## orthorhombic Sm(HSeO3)(SeO3)·2H2O (P212121)
r2SCAN+rVV10 results
effective hole mass parallel to a: 4.6 m₀
hole mass parallel to the c-axis: 19 m₀
b-axis hole mass m_h,b: 27 m₀

## trigonal MnS10Ti5 (P-3m1)
r2SCAN+rVV10 results
PDOS(E_F) of manganese 3d orbitals per eV per atom of Mn: 0.28
PDOS(E_F) of titanium 3d orbitals per eV per atom of Ti: 0.54
PDOS(E_F) of sulfur 3p orbitals per eV per atom of S: 0.044

## triclinic BaIO6V (P1)
r²SCAN results
energy separation ΔE to the next valence band: 0.29 eV

## tetragonal Cu2LaO4Sb2Te2 (I4/mmm)
r2SCAN+rVV10 results
per-atom electron population of the occupied Te(5s) states: 1.8
occupied Te 5s band center relative to the Fermi level: -11.59 eV
per-atom electron population of the occupied Te(5p) states: 4.6
occupied Te 5p band center relative to the Fermi level: -3.12 eV

## hexagonal Al2Mg3Y3Zn (P-62m)
r²SCAN results
interband imaginary permittivity ε″ at 3 eV: 8.3
interband imaginary permittivity ε″ at 5 eV: 6.1

## La3RhAg (Pnma)
r²SCAN results
density of states at the Fermi level: 0.90 per eV per atom

## Mg2Ir5InB2 (P4/mbm)
r²SCAN results
per-atom electron population of the occupied Ir(5d) states: 8.1
occupied Ir 5d band center relative to the Fermi level: -3.01 eV
per-atom electron population of the occupied In(5s) states: 1.1
occupied In 5s band center relative to the Fermi level: -7.08 eV
per-atom electron population of the occupied In(5p) states: 2.5
occupied In 5p band center relative to the Fermi level: -4.09 eV

## triclinic C4H6O2S2 (P-1)
r2SCAN+rVV10 results
hole mass 11° off [110]: 4.1 m₀
hole mass 7° off [1−10]: 11 m₀
m_h* (7° from c*): 31 m₀

## orthorhombic B6Mg2Mn (Pbam)
r²SCAN results
B–B nearest-neighbor distance: 1.71 Å
minimum manganese–boron bond distance d_min: 2.20 Å
minimum magnesium–boron bond distance d_min: 2.40 Å

## C3H2F3N (P212121)
r2SCAN+rVV10 results
⟨V_Bader⟩(C): 9.3 Å³
⟨V_Bader⟩(H): 5.7 Å³
⟨V_Bader⟩(N): 17.5 Å³
⟨V_Bader⟩(F): 15.1 Å³

## rhombohedral CaCu2Ni (R-3m)
r²SCAN results
ω_p: 4.03 eV
root-mean-square Fermi velocity: 4.70 ×10⁵ m/s
bulk resistivity × electron mean free path: 15.2 ×10⁻¹⁶ Ω m²
minimum plasma frequency: 3.87 eV
Drude plasma energy (maximum over directions): 4.10 eV
figure of merit ρλ along the optimal transport axis: 14.6 ×10⁻¹⁶ Ω m²

## monoclinic Al2Cl8Ti (P21/c)
r2SCAN+U+rVV10 shifted to the HSE06 gap results
principal refractive index at 589 nm (axis nearly normal to the ab plane): 1.71
refractive index at 589 nm for light polarized along b: 1.73
refractive index n at 4° from [100] (λ = 589 nm): 1.75

## tetragonal Mn4NiZr5 (P4/mmm)
r2SCAN+SOC results
orbital moment per Ni atom (M ∥ c): 0.020 μ_B
μ_orb of Ni (spins ∥ a): 0.027 μ_B

## hexagonal BCo4Dy (P6/mmm)
r²SCAN results
free-carrier plasma energy without interband screening: 3.28 eV
minimum Drude plasma frequency over polarization directions: 2.77 eV
first (lowest) plasmon energy: 15.69 eV
LSPR quality factor −ε′/ε″ (λ = 633 nm): 0.26
solar absorptance at zero transmittance: 38 %
visible light transmission (VLT) through a 10 nm film: 22 %

## triclinic C13H16N2O2S (P-1)
r2SCAN+rVV10 results
energy above the convex hull: 148 meV atom⁻¹
E_coh: 4.79 eV atom⁻¹
volumetric mass density: 1.42 g/cm3

## trigonal Mg4O9Sb2 (P-3c1)
r²SCAN results
r²SCAN energy gap without spin-orbit interaction: 3.73 eV

## monoclinic BGeIr3 (P21/m)
r²SCAN results
elastic modulus c46: 43.1 GPa

## TiPdAuAl (F-43m)
r²SCAN results
mean Bader charge on titanium atoms: 1.53 e
mean Bader charge on palladium atoms: -1.30 e
mean Bader charge on gold atoms: -1.80 e
mean Bader charge on aluminum atoms: 1.57 e

## orthorhombic C4H8Br4O2Sn (Pbcn)
r2SCAN+rVV10 results
hole mass parallel to the c-axis: 1.8 m₀
effective hole mass parallel to a: 9.2 m₀
b-axis hole mass m_h,b: 26 m₀

## orthorhombic S2TiV (Pmma)
HSE06 results
computed E_g^dir: 0.89 eV

## Ba2Pt4AgGe3 (P-4m2)
r²SCAN results
V/N: 21.3 Å³/atom

## hexagonal Cu2Ga2YZr (P-6m2)
r²SCAN results
magnetic polarization J: 0.077 T
spin polarisation at the Fermi level: 5 %

## tetragonal BiSi2Y5 (I4/mcm)
r²SCAN results
magnetic polarization J: 0.10 T
spin polarisation at the Fermi level: 59 %

## tetragonal Cu2In2NiPtZr2 (P-4m2)
r²SCAN results
E_form: -0.52 eV atom⁻¹